crystal & method & C-H distance in the transition state (breaking bond) [Å] & magnitude of the transition state's imaginary frequency (rigid slab) [cm-1] & net Bader charge on the adsorbate in the transition state [e] & zero-point correction to the forward barrier [eV] \\
\hline
*CH$_3$CH → *CH$_2$CH + *H on the Al/Ni-terminated NiAl(110) facet & rev-vdW-DF2 & 1.56 & 914 & -0.99 & -0.13 \\